First-principles data

Task: estimate the HSE06 hybrid DFT result for the (Sc_{Si} + Ti_{Si}) complex in 4H-SiC (4H polytype, charge 0, spin 1/2, on the quasi-cubic site of Si and the quasi-cubic site of Si, about C1 symmetry, nucleus: C with 4 Si at 1.87 to 1.90 Å, 2.8 Å from the atom with the most spin, the lower in isotropic coupling's size of 2 such).
Answer: ¹³C isotropic hyperfine parameter a_iso 15.4 MHz, dipolar ¹³C hyperfine coupling constant T (A∥ = a_iso + 2T) 7.27 MHz, N↑ − N↓ in the atom's Voronoi cell 0.065 electrons, site-projected net spin of s character (PAW sphere) 0.003 electrons and p-orbital spin population in the atom's PAW sphere 0.039 electrons

Q: What does DD-PBE0 on HSE06 geometries give for Hg_{C} in diamond (C) (charge +1, spin 3/2, about Td symmetry, nucleus: C with 3 C at 1.49 Å and 1 Hg at 1.94 Å, with the most spin, mean of 4 alike)?
A: The ¹³C isotropic hyperfine parameter a_iso is 15.5 MHz, the dipolar ¹³C hyperfine coupling constant T (A∥ = a_iso + 2T) is 16.3 MHz and the N↑ − N↓ in the atom's Voronoi cell is 0.407 electrons.